Computed values

Task: estimate the r2SCAN+rVV10//rev-vdW-DF2 result for the conversion of Ir(C₂H₄)* to C₂H₄* and Ir* on the nitrogen-covered (5.8 atoms/nm²) (111) face of iridium (1.03 nm² cell) (remark: the same calculation in rev-vdW-DF2 missed its lab check on clean surfaces' barriers; the surface itself rearranges; the clean surface was searched harder than the layer; only an estimate, as no saddle converged).
Answer: ΔETS relative to the clean surface (gas-phase reference for both) 1.60 eV